Formula; Symmetry; Case; Method; Remark; Result
CuAu-ordered Ga0.5Al0.5As; -; Pd-on-Al substitution, alloy with ordered site occupancies; r2SCAN meta-GGA; -; "Pd–As nearest-neighbour bond length for charge -2 2.43 Å; displacement of Pd from the lattice site in charge state -2 0.03 Å"
reactant complex of the gas-phase ligand exchange AlH(C2H5)2 + AlH3 → AlH2(C2H5) + AlH2(C2H5); -; calculated as a singlet; PBE0-D3(BJ)//ωB97X-D3(BJ); not checked against measurements; enthalpy at 298 K with respect to the infinitely separated reactants -156.8 kJ/mol
α-cristobalite SiO2(101) slab with single (Q3) silanols at a coverage of 4.9 nm⁻²; -; "surface O atom (bonded to Si, and to Y of the adsorbate; 0.3 Å below the adsorbate-free surface's top heavy atom) beside the adsorbed product of the step O-Y(C5H5)2* + O3 → O-Y(C5H5)(C5H5O3)* (earlier: YCp3 binds at O-H and loses Cp as CpH), 0.61 nm⁻² coverage"; r2SCAN ΔSCF on r2SCAN+rVV10 geometries; "its lab check passed, but had no case like this; the product may have lower forms"; "O 1s core-level binding energy (CLBE, from the surface's pre-adsorption vacuum level, aligned to one measured peak) 536.10 eV; XPS chemical shift of O 1s from the substrate component -1.87 eV; O 1s initial-state shift vs. the substrate line -1.17 eV; O 1s XPS shift due to final-state effects, measured from the substrate's own peak -0.70 eV"
Ta diffusion along the Σ5(310)[001] symmetric tilt GB in bcc Mo; -; -; GGA-PBEsol; "the same calculation in r2SCAN missed its lab check; may depend on the cell's width"; "migration energy of the Ta interstitial or interstitialcy along [001] 1.13 eV; migration energy of the Ta interstitial or interstitialcy along [1-30] 2.06 eV"
monoclinic HfO2; P21/c; defect pair of a Ba-on-Hf substitution and a Ta-on-Hf substitution, spin-polarized, total moment 0 μB at charge state +1 and 1 μB at charge state 0; r2SCAN meta-GGA; "one charge is never the lowest (negative U); from an extrapolated curve; such values missed their lab check"; "Franck–Condon shift d_FC in charge state +1, from the geometry of charge state 0 4.01 eV; Huang–Rhys factor in charge state +1, starting from the geometry of charge state 0 97"
diamond (C); -; defect pair of a B substitutional and a Sn substitutional, +1 charge state, C_3v configuration; RPBE at r2SCAN's lattice; -; average distance between the defect B atom and 3 neighboring C atoms 1.530 Å
diamond cubic Si; Fd-3m; defect pair of a Ge substitutional and a Te substitutional, spin-polarized, total moment 1 μB at charge state +1 and 0 μB at charge state 0; r2SCAN meta-GGA; "depends on the cell's size; such energies were too low in their lab check"; "vertical transition energy for radiative electron capture, initial charge state +1 0.09 eV; E_abs for electron photoemission to the conduction band from q = 0 (vertical) 0.11 eV; E_em^vert (h⁺ capture, initial q = 0) 0.66 eV; vertical excitation energy from the VBM to the defect level, initial charge state +1 0.69 eV"
MgO(111) covered with bridging OH at 13.1 per square nanometre; -; those unreacted O-H bonds that were held in place (3 per cell) around the step O-H* + Hf(NMe2)4 → O-Hf(NMe2)3* + HNMe2, cell area 0.9 nm²; finite-field PBEsol; "not checked against measurements; each bond is taken as a local mode"; combined infrared band strength of their stretches prior to the step, for polarisation normal to the surface 7 km/mol
quartz-type GeO2; -; Ge-site vacancy, total magnetization (μB): 0 for q = 0, 1 for q = -1, metastable minimum for q = 0; r2SCAN meta-GGA; "it has rearranged away from the named sites; one charge is never the lowest (negative U); this method missed its lab check"; "acceptor ionization energy (0/-) 2.57 eV; (0/-) defect level below the bottom of the conduction band 1.65 eV"
ordered Hf0.5Zr0.5O2; Pc; defect pair of a Sr-on-Hf substitution and the H interstitial, polar orthorhombic phase, Hf and Zr in alternate (001) planes, charge -1, atom: Sr with 8 O at 2.26 to 3.07 Å, part of the defect; HSE06 ΔSCF on r2SCAN geometries; such values missed their lab check, which had only other elements; Sr 3d core-level binding energy shift relative to substitutional Sr on the Hf site in charge state -2 0.24 eV
amorphous In2O3; -; "O atom (bonded to 4 In; 2.94 Å from the defect) at interstitial H (charge -1; as a hydroxyl; nearest metals In at 2.6 Å, In at 2.7 Å, In at 2.9 Å, In at 3.2 Å and In at 3.2 Å)"; HSE06 on r2SCAN geometries; "such values missed their lab check; a learned potential made the glass; metals trap two of the electrons, and in HSE06 such forms are almost never as stable as charge +1; includes a lasting rearrangement of the glass"; nuclear quadrupole coupling constant C_Q of ¹⁷O 2.82 MHz
N_O + H near the interface of amorphous Al2O3 on amorphous InGa3Zn2O8; -; within non-crystalline InGa3Zn2O8, 0.2 Å from interface no. 1; HSE06 hybrid DFT; "one site in one model; not checked against measurements"; hydrogen binding energy with respect to interstitial H 5.5 Å into amorphous InGa3Zn2O8 (positive = bound), Fermi level at the conduction-band minimum of amorphous InGa3Zn2O8 1.36 eV
Si2N2O; Cmc21; Mn-on-Si substitution, charge 0, spin 3/2, about C1 symmetry, nucleus: Si with 1 O at 1.62 Å and 3 N at 1.72 to 1.73 Å, 3.13 Å from the atom with the most spin; r2SCAN on HSE06 geometries; the isotropic part lacks core polarization; "A_iso(²⁹Si) -9.13 MHz; ²⁹Si anisotropic HFCC A_aniso (A∥ = A_iso + 2A_aniso) -0.88 MHz"
luzonite-type Ga0.75Al0.25As; -; Sb-on-Al substitution, alloy with ordered site occupancies; r2SCAN with HSE06 band edges; -; "0–0 transition energy for electron capture starting from charge state +2 0.87 eV; reorganisation energy λ for electron capture by a centre of charge +2 0.18 eV; average phonon energy for electron capture in charge state +2 24 meV; lower bound on the electron–phonon coupling strength (Huang–Rhys S) for electron capture at defect charge +2 7.4; classical ΔE_b for nonradiative electron capture at charge +2 0.66 eV; emission linewidth at 300 K for electron capture by the +2 charge state 0.24 eV"
gas-phase protolysis ScCp2Cl + HI → ScCpClI + CpH; -; -; transition-state theory with Eckart tunneling on ωB97M-V//ωB97X-D3(BJ); this method missed its lab check on rates; "base-10 logarithm of the high-pressure-limit probability of reaction per collision at 100 °C -7.6; base-10 logarithm of the high-pressure-limit probability of reaction per collision at 200 °C -7.0; base-10 logarithm of the high-pressure-limit probability of reaction per collision at 300 °C -6.6; base-10 logarithm of the high-pressure-limit probability of reaction per collision at 400 °C -6.3"
4H-SiC; -; defect pair of a Si-on-C antisite defect and the F interstitial, charge-state-specific ground-state geometry; HSE06 hybrid DFT; "its two charges lie on unlike sites or axes; not checked against measurements"; "(+/-) defect level above the top of the valence band 1.56 eV; pressure coefficient of the (+1/-1) transition level relative to the valence band maximum 4 meV/GPa; linear pressure coefficient of E_CBM − ε(+1/-1) -2 meV/GPa"
Al7BN8; Cm; Ag-on-B substitution, alloy with ordered site occupancies; HSE06 hybrid DFT; -; emission linewidth at 300 K for electron capture by the -1 charge state 0.56 eV
amorphous In-Ga-Zn oxide (In:Ga:Zn = 5:1:3); -; nearest metal to an H on metal at an O vacancy holding one H (charge +1); r2SCAN ΔSCF; "not checked against measurements; a learned potential made the glass; some sites aren't minima in HSE06; some sites include a lasting rearrangement of the glass"; 1σ scatter in ΔE_B(In 3d) over 7 sites where the atom is In 0.27 eV
m-ZrO2; -; Tc-on-Zr substitution, charge -1, spin 1, about C1 symmetry, nucleus: Zr with 7 O at 2.05 to 2.27 Å, 3.18 Å from the atom with the most spin; r2SCAN on HSE06 geometries; -; atomic spin population (Voronoi partitioning) 0.002 electrons
bixbyite Sc2O3; -; Pt interstitial; r2SCAN meta-GGA; "the spin is unsure; a lower state may be missing; the guest may have taken a host atom's site"; N_unpaired (q = -2) 0.0
S-doped AlSb (F-43m, 2.7×10²⁰ cm⁻³, 1.56% of Sb sites substituted); -; ordered neutral dopants, r2SCAN+rVV10 lattice parameters of the pristine host, spin-orbit coupling neglected; TASK on r2SCAN geometries; "not checked against measurements; its carriers are neither clearly free nor bound"; "shift of the valence band maximum on doping, referenced to the host atomic cores -0.021 eV; retained spectral weight at the valence band maximum (VBM) 97 %; S character of the VBM 0.2 %"
layer of (001)-oriented m-HfO2 with an amorphous SiO2 underlayer; -; "O atom (bonded to 4 Hf at 2.09 to 2.26 Å; 2.1 Å from the defect's centre; 5.2 Å into the monoclinic HfO2 from the interface) at interstitial H (charge -1; 4.5 Å into the monoclinic HfO2 from the interface) in a stack"; PBEsol ΔSCF on HSE06 geometries; "atoms' shifts narrowly missed their lab check; one small model of the interface"; "O 1s core-level shift relative to the same atom in the defect-free structure -0.55 eV; initial-state component of the O 1s CLS vs. the same atom in the defect-free cell -0.51 eV; final-state component of the O 1s CLS vs. the same atom in the defect-free cell -0.04 eV"
θ-Al2O3; -; defect pair of a Hf-on-Al substitution and an Al-site vacancy, charge 0, spin 1, on the Al site with 4 O at a mean 1.77 Å and the Al site with 4 O at a mean 1.77 Å, about Cs symmetry, nucleus: Al with 4 O at 1.74 to 1.79 Å, 1.79 Å from the atom with the most spin, mean of 2 alike; HSE06 hybrid DFT; "the ground state is unsure; the isotropic part lacks core polarization"; "²⁷Al Fermi contact coupling A_iso -13.7 MHz; ²⁷Al anisotropic hyperfine constant b (A∥ = a + 2b) 0.58 MHz"
Ni(111) with a terrace Cl density of 4.8 per nm²; -; etch step *NiCl + *Cl → NiCl2(g) (the Ni is an adatom, and takes Cl from the terrace), 0.83 nm² surface cell; RPBE//r2SCAN+rVV10; "not checked against measurements; another form of the site takes a further ligand with no barrier; the saddle may be that of another motion"; "activation energy 0.08 eV; reverse activation energy from the adsorbed products 0.33 eV"
S vacancy near the a-SiO2/monolayer-MoS2 interface; -; in monolayer MoS2, 1.5 Å from interface 1, coordinated by 3 Mo; HISS; "one site in one model; a broken-symmetry spin state; the same calculation in HSE06 missed its lab check"; effective Hubbard correlation energy U of the defect at charge 0 1.24 eV
a free-standing (001) film of 6 cation layers cut from monoclinic (P21/c) HfO2; -; 2×1 cell, bare, doped with 1 Al for Hf and 1 F for O per 53 Å² cell, dopants in the second cation layer; r2SCAN+rVV10; not checked against measurements; "incorporation energy per Al (corundum-type α-Al2O3 and HF → monoclinic HfO2 and H2O) -0.070 eV per Al; vacuum-level offset of the doped film minus that of the undoped film (dopant-side face relative to the opposite face) 0.02 eV"
bare β-Si3N4 (10-10) surface; -; "C atom (bonded to H and 2 C; one of 5 alike) of intact adsorbed aniline, 0.76 nm⁻² coverage"; r2SCAN ΔSCF on r2SCAN+rVV10 geometries; "its lab check passed, but had no case like this; at best metastable, as a reacted form is lower; a bond of the surface opens; less sure, as electrons probably drifted into a level that the hole pulls down"; C 1s core-level binding energy (CLBE, from the surface's pre-adsorption vacuum level, aligned to one measured peak) 291.46 eV
the reaction Si3H8* → SiH3SiHSiH3* + H* on Si-terminated tetragonal MoSi2(112) precovered with 5.6 I per nm²; -; 1.24 nm² cell; optB88-vdW//rev-vdW-DF2; "the same calculation in rev-vdW-DF2 missed its lab check on clean surfaces' barriers; the surface itself rearranges; the layer rearranges into a higher form than its reference, and a lower one may exist; the barrier may be far too high, as the path may not begin at the reactant's lowest pose; the search may have missed a lower arrangement of the layer"; reverse activation energy relative to the separately adsorbed products 1.22 eV
amorphous oxide of In and Ga in the atomic ratio 1:2; -; "Ga atom (neighbours O at 1.83, 1.84, 1.85 and 1.89 Å; nearest metal Ga at 3.03 Å; 5.36 Å from the defect) at an O vacancy holding one H (charge 0; as H on metal; the missing O was bonded to 1 In and 3 Ga; nearest metals Ga at 1.4 Å, Ga at 2.2 Å, In at 2.3 Å, Ga at 2.7 Å and Ga at 3.3 Å)"; HSE06 on r2SCAN geometries; "a learned potential made the glass; it may ionize in a larger cell; this form is never the stable one in HSE06"; "atomic s spin population ρ_s in the PAW sphere 0.005 electrons; p component of the local spin magnetization in the PAW sphere 0.004 electrons; d contribution to the atomic spin moment inside the PAW sphere 0.001 electrons"
lanthanum-doped R3m InGaZnO4 with a dopant concentration of 1.4×10²¹ cm⁻³ (11.1% of the indium sites); -; gallium and zinc occupying different crystal layers, neutral dopant superlattice, r2SCAN cell parameters of the undoped host, SOC excluded; HSE06 on r2SCAN geometries; this method missed its lab check; theoretical ΔE_g on doping (host-like band edges) 0.158 eV
Ge-doped AlAs (F-43m, 3.4×10²⁰ cm⁻³, 1.56% of As sites substituted); -; periodic dopants in the neutral charge state, lattice vectors of the r2SCAN-relaxed undoped host, spin-orbit effects omitted; TASK on r2SCAN geometries; "not checked against measurements; its carriers are neither clearly free nor bound; the valence band edge is ill-defined"; "theoretical average position of the spin-minority impurity-derived gap band with respect to the valence band top 0.13 eV; theoretical onset of the impurity band in the gap (minority spin, VBM set to zero) 0.10 eV; theoretical minority-spin in-gap impurity band maximum above the valence band edge 0.20 eV; in-gap impurity band (IB) occupancy for minority spin 56 %; Ge character of the minority-spin in-gap impurity band 21 %; percentage of the dopant-induced minority-spin band in the gap residing on the atoms next to germanium 10 %"
Si dangling bond back-bonded to three O atoms near the interface of SiO2 on Si0.5Ge0.5(001) strained to Si; -; 3.6 Å into the amorphous SiO2 from interface 2, total charge 0, reaction: Si-H + NH3 → Si-NH2 + H2; HISS; "one path at one site in one model; an end point may not be fully relaxed; the products have a lower arrangement; not checked against measurements"; E_FS relative to isolated neutral passivated site + NH3(g) -0.09 eV